Computed values

Ge8S3Te5 (Pm), neutral H interstitial, 32-atom cell, from the pure elements by HSE06 (remark: doubtful: it includes the strain energy of another functional's geometry) → energy of formation 1.48 eV
Zn2Ga2Al3 (P-1), neutral Al vacancy (next to 6 Al, 3 Ga and 3 Zn), 28-atom cell, from the pure elements by PBEsol → energy of formation 0.43 eV
monoclinic Ge₆Si₅C₃ (Cm, No. 8), neutral C_Ge (site 3 of 6), supercell size: 28 atoms, reference: pure elements by r²SCAN+SOC (remark: doubtful: it includes the strain energy of another functional's geometry) → energy of formation 1.53 eV
ZrPdZn11 (P-1), neutral Zn vacancy (next to 10 Zn), 26-atom cell, from the pure elements by PET-OMAD-S (machine-learned potential) → energy of formation 0.81 eV
Ga4Al3As7 (R3), neutral Ga-on-As antisite (next to 2 Al and 2 Ga), 56-atom cell, from the pure elements by SevenNet-0 (machine-learned potential) → energy of formation 1.55 eV
orthorhombic Y₃MoC₃ (Cmcm, No. 63), neutral Y_Mo, supercell size: 28 atoms, reference: pure elements by LDA (remark: doubtful: it includes the strain energy of another functional's geometry) → energy of formation 1.79 eV
tetragonal CuHg₂GaSe₄ (I-42m, No. 121), neutral V_Se, supercell size: 32 atoms, reference: pure elements by r2SCAN → energy of formation 2.02 eV
monoclinic PtCu₃ (C2/m, No. 12), neutral V_Cu (site 2 of 3), 32-atom supercell, Cu-rich conditions by PBEsol → energy of formation 1.41 eV
Sr2CaPd3Sb4 (P-4m2), neutral Sb vacancy (site 1 of 3), 30-atom cell, from the pure elements by r2SCAN → energy of formation 1.01 eV
tetragonal V₂Ru (I4/mmm, No. 139), neutral Bᵢ, 27-atom supercell, Ru-rich conditions by mBEEF (remark: doubtful: it includes the strain energy of another functional's geometry) → energy of formation 1.83 eV
tetragonal Sc₂IrO₆ (P4₂/mnm, No. 136), neutral Fᵢ, supercell size: 36 atoms, reference: pure elements by LDA (remark: doubtful: it includes the strain energy of another functional's geometry) → energy of formation -1.68 eV
Y6Ge2SbSe3 (P-1), neutral Ge vacancy, 36-atom cell, from the pure elements by PBEsol → energy of formation 2.52 eV
rhombohedral LiTi₃O₆ (R3, No. 146), neutral Li_Ti (site 3 of 3), supercell size: 40 atoms, reference: pure elements by AM05 (remark: doubtful: it includes the strain energy of another functional's geometry) → energy of formation 0.70 eV
Sc8C3NS3 (R-3m), neutral C-on-S antisite, 30-atom cell, from the pure elements by PBEsol → energy of formation 4.07 eV
trigonal ZnV₂O₄ (P3m1, No. 156), neutral v_O (site 5 of 12), supercell size: 42 atoms, reference: pure elements by PBEsol (remark: doubtful) → energy of formation 5.00 eV
hexagonal Ba₄SrGaAl₅ (P-6m2, No. 187), neutral V_Ba (14-fold site), supercell size: 33 atoms, reference: pure elements by HSE06 (remark: doubtful: it includes the strain energy of another functional's geometry) → energy of formation 1.55 eV